First-principles data

Cs$_{2}$V$_{4}$O$_{9}$ [I$\bar{4}$2d, #122] by r²SCAN+U -> electric field gradient (EFG) V$_{zz}$ at cesium nuclei 1.96 ×10²¹ V/m², electric field gradient asymmetry η at the cesium nucleus 0.74, Cs quadrupolar coupling constant C$_{Q}$ (absolute value) 0.162 MHz, frequency of the uppermost Cs NQR line 0.033 MHz, electric field gradient (EFG) V$_{zz}$ at vanadium nuclei 7.25 ×10²¹ V/m², electric field gradient asymmetry η at the vanadium nucleus 0.12
Mg$_{2}$Co$_{12}$P$_{7}$ [P$\bar{6}$, #174] by r²SCAN -> average interband ε₂ between 800 and 2500 nm 35
SiAsCl [R3m, #160] by r²SCAN+rVV10 -> mean atomic volume 24.6 Å³/atom
Ba2OsOF6 [Cc] by r²SCAN -> energy above the ground-state hull 0.0 meV atom⁻¹, atomization energy per atom 5.20 eV per atom, crystallographic density D$_{x}$ 6.30 g/cc